the gas-phase reaction B(iPr)3 → B(iPr)2 + iPr | CCSD(T)//PBE0-D3(BJ) (remark: not checked against measurements) | bond dissociation enthalpy (BDE) at 298 K: 402.6 kJ mol⁻¹
gas-phase reaction GeH3(NH2) → GeH2(NH2) + H | ωB97M(2)//PBE0-D3(BJ) | bond dissociation enthalpy (BDE) at 298 K: 341.8 kJ mol⁻¹
gas-phase reaction Zr(MeCp)(OMe)3 → Zr(MeCp)(OMe)2 + OMe | r²SCAN-D4//PBE0-D3(BJ) (remark: not checked against measurements) | bond dissociation enthalpy (BDE) at 298 K: 421.8 kJ mol⁻¹
gas-phase reaction MgI2 → MgI + I | ωB97M(2)//PBE0-D3(BJ) (remark: not checked against measurements) | bond dissociation enthalpy (BDE) at 298 K: 318.2 kJ mol⁻¹
gas-phase reaction BiH2(SH) → BiH2 + SH | ωB97M(2)//PBE0-D3(BJ) (remark: not checked against measurements) | bond dissociation enthalpy (BDE) at 298 K: 225.6 kJ mol⁻¹
the gas-phase reaction CdBr2 → CdBr + Br | PBE0-D3(BJ) | bond dissociation enthalpy (BDE) at 298 K: 329.6 kJ mol⁻¹ | reaction entropy at 298 K and 1 bar: 138 J/(mol K)
gas-phase reaction TiCl2(NH2)2 → TiCl2(NH2) + NH2 | CCSD(T)//PBE0-D3(BJ) (remark: not checked against measurements) | bond dissociation enthalpy (BDE) at 298 K: 343.1 kJ mol⁻¹
the gas-phase reaction Al(acnac)3 → Al(acnac)2 + acnac, acnac: 4-methylamino-3-penten-2-onato | ωB97M(2)//PBE0-D3(BJ) (remark: not checked against measurements; the program warned about an electronic state) | bond dissociation enthalpy (BDE) at 298 K: 438.3 kJ mol⁻¹
the gas-phase reaction ZnMe2(PH3) → ZnMe2 + PH3 | ωB97M(2)//PBE0-D3(BJ) (remark: not checked against measurements; a ligand is only loosely held) | bond dissociation enthalpy (BDE) at 298 K: 6.3 kJ mol⁻¹
gas-phase reaction Y(OEt)3 → Y(OEt)2 + OEt | CCSD(T)//PBE0-D3(BJ) (remark: not checked against measurements) | bond dissociation enthalpy (BDE) at 298 K: 463.9 kJ mol⁻¹
the gas-phase reaction ZrCl3(NCO) → ZrCl3 + NCO | ωB97M(2)//PBE0-D3(BJ) (remark: not checked against measurements) | bond dissociation enthalpy (BDE) at 298 K: 488.6 kJ mol⁻¹
gas-phase reaction RhCp(CO)(OH2) → RhCp(OH2) + CO | CCSD(T)//PBE0-D3(BJ) (remark: not checked against measurements) | bond dissociation enthalpy (BDE) at 298 K: 212.0 kJ mol⁻¹